Calculated properties

oxygen vacancy, low-density amorphous InGaZnO4, 5.24 g/cc by HISS (remark: a learned potential made the glass; not checked against measurements) → site-to-site standard deviation of the +2/0 thermodynamic transition level 0.38 eV, standard deviation of the (+2/0) charge transition level over sites, after any downhill hop in each charge state 0.24 eV, site-to-site spread (SD) of the +2/0 CTL, both charge states held at one site 0.39 eV